## GeSe (Cmcm)
evGW0 results
calculated bandgap energy: 0.77 eV
measured: GeSe (orthorhombic, Pnma): band gap 1.16 eV

## NaCa2Mg2V3O12 (I41/acd)
DFT-HSE06 results
calculated bandgap energy: 5.12 eV

## CaICl (C2/m)
DFT-HSE06 results
calculated bandgap energy: 5.25 eV

## Cs2BiVO6 (P21/m)
DFT-HSE06 results
calculated bandgap energy: 3.21 eV

## Lu2Cu6In3GaO12 (P-31m)
r²SCAN+U results
calculated bandgap energy: 1.30 eV

## Pb2Pt3O8 (R-3m)
DFT-HSE06 results
calculated bandgap energy: 1.89 eV

## LiInSb2 (P-421m)
DFT-r2SCAN results
calculated bandgap energy: 0.36 eV

## BeGaHfN3 (Cc)
an optimally tuned hybrid with spin-orbit coupling results
calculated bandgap energy: 4.03 eV

## InF3 (Pnma)
DFT-r2SCAN results
calculated bandgap energy: 4.12 eV
measured: InF3 (R-3c): band gap 8.2 eV

## SrAg2O4 (I41/a)
r²SCANh results
calculated bandgap energy: 2.18 eV

## SiO2 (R-3c)
DFT-HSE06 results
calculated bandgap energy: 7.59 eV
measured: SiO2 (quartz, P3121): band gap 9.0 eV (approximate)

## RbTlCdSe3 (C2/c)
DFT-HSE06 results
calculated bandgap energy: 1.60 eV

## Ca5In6Al9 (R-3m)
DFT-r2SCAN results
calculated bandgap energy: 0.00 eV

## YSc3O6 (Ia-3)
DFT-HSE06 results
calculated bandgap energy: 5.43 eV

## NaPrSnS3 (P3m1)
DFT-HSE06 results
remark: 4f levels left out
calculated bandgap energy: 1.98 eV

## cuprite-type Ag2O
DFT-HSE06 results
calculated bandgap energy: 1.17 eV
measured: band gap 1.2 eV

## BaSr2BiF4 (P4mm)
DFT-r2SCAN results
calculated bandgap energy: 0.00 eV

## LiVS2 (P63/mmc)
DFT-HSE06 results
calculated bandgap energy: 1.64 eV

## Ru2HfGe (Fm-3m)
DFT-HSE06 results
calculated bandgap energy: 0.53 eV

## La2PdThO6 (P4/mmm)
DFT-HSE06 results
calculated bandgap energy: 0.59 eV

## BiNbO4 (P2/c)
DD-r²SCANH with spin-orbit coupling results
calculated bandgap energy: 3.41 eV
measured: BiNbO4 (phase not stated): band gap 2.6 eV

## Mg3BeSi2O8 (R3)
DFT-HSE06 results
calculated bandgap energy: 6.43 eV

## KGaGeAs2 (R3m)
DFT-HSE06 results
calculated bandgap energy: 0.58 eV

## ZnIn2SnN4 (Cmc21)
DFT-r2SCAN results
calculated bandgap energy: 0.24 eV

## Sc2Al4WO12 (R-3)
DFT-HSE06 results
calculated bandgap energy: 4.37 eV

## Na2B14P2O4N15H3 (P-1)
DFT-HSE06 results
calculated bandgap energy: 5.69 eV

## HgSe3 (C2)
DFT-HSE06 results
calculated bandgap energy: 1.74 eV

## RbBiO2 (C2/c)
DFT-HSE06 results
calculated bandgap energy: 3.05 eV

## PdGe2O6 (P42/mnm)
DFT-HSE06 results
calculated bandgap energy: 2.69 eV

## CaInGaO4 (Pnma)
DFT-HSE06 results
calculated bandgap energy: 4.08 eV

## MoNCl (R3m)
HSE06+D3 results
calculated bandgap energy: 0.00 eV

## Y2CS (C2/m)
DFT-HSE06 results
calculated bandgap energy: 0.00 eV